When orthorhombic Mg3Au2Zn2 in Cmmm, no. 65 is calculated with PBEsol (remark: doubtful), the electronic density of states near the Fermi level (within about 0.4 eV) is 0.267 states/eV per atom.
When the neutral Si vacancy (site 2 of 3) in tetragonal Fe4AlSi3 in P4/mmm, no. 123 (32-atom simulation cell) is calculated with r2SCAN, the mean radial shift ⟨Δr⟩ of the defect's first neighbours (negative if inward) is 0.035 Å and the largest host-atom relaxation distance is 0.058 Å.
When orthorhombic MnFeB2 in Amm2, no. 38 is calculated with HSE06, the theoretical energy band gap is 0.0 eV.
When the (111) surface of AuCu3-type YTl3 in Pm-3m (8.1 Å film) is calculated with LDA (remark: doubtful), the electronic density of states near the Fermi level (within about 0.2 eV) is 0.718 states/eV per atom.
We ran MS-PBEl on tetragonal Ti4Zn in I4/mmm, no. 139 and found that its electronic density of states near the Fermi level (within about 0.4 eV) is 1.175 states/eV per atom.
We ran SCAN+rVV10 on tetragonal Pt9Zn2Sn in P4/mmm, no. 123 and found that its electronic density of states near the Fermi level (within about 0.4 eV) is 0.609 states/eV per atom.
When the (10-10) surface plane of rhombohedral TiNbMo4Ru2 in R-3m, no. 166 (5.1 Å slab) is calculated with HSE06 (remark: doubtful: it includes the strain energy of another functional's geometry), the surface formation energy is 2.5 J/m^2.
We ran LAK on a neutral H interstitial in rhombohedral Zr3C2 in R-3m, no. 166 (35-atom simulation cell) and found that its electronic density of states near the Fermi level (within about 0.4 eV) is 0.469 states/eV per atom.
We ran r²SCAN+SOC on Sc substituting for Ca in Ca2Ni3GaSi4 in P-4m2 (1 in 8) and found that its electronic density of states near the Fermi level (within about 0.4 eV) is 0.368 states/eV per atom.
We ran r²SCAN+D3(BJ) on a sheet of NbW2S5Te in Cm (1 layer) and found that its cleaving energy is 0.5 J/m^2.
When an As dopant on a Cu site in cubic tricopper nitride (8.33% As substitution) is calculated with r2SCAN, the average bond length at the dopant site (2 nearest neighbors) is 2.217 Å and the per-atom volume change ΔV/V0 is 3.999 %.
We ran PBEsol on orthorhombic Rh3Ni in Fmmm, no. 69 (remark: doubtful: it relaxed to a cell whose proportions differ from the given one's by over 8%) and found that its cell volume per atom is 13 Å^3/atom.